Computed values

compound	symmetry	measured	theory	static dielectric constant
MgP2	P4_32_12, No. 96	-	DFT (r2SCAN)	8.6
KMn(SeO4)2	P-1	-	r2SCAN and HSE06	7.4
In2SrN2	P6_3/mmc, No. 194	-	DFT (r2SCAN)	17.7
FeRb2F5	Pnma, No. 62	-	r2SCAN+U and HSE06	7.0
Ga2ZnSeS3	P1, No. 1	-	DFT (r2SCAN)	8.9
PdCrSnO6	P42nm	-	r2SCAN and PBEsol+U	25.0
Y2Be2SiO7	P-421m	-	DFT (r2SCAN)	10.7
GaP	P4_2/mnm, No. 136	GaP (zincblende, F-43m): static permittivity 11.1 (298 K)	DFT (r2SCAN)	10.8